Compound & Space group & Case & Theory & Theoretical smallest direct gap [eV] \\
\hline
tetragonal Ga$_{3}$AlP$_{4}$ & P-4m2 & +0.75% isotropic strain within the (001) plane & DFT-PBEsol & 1.402 \\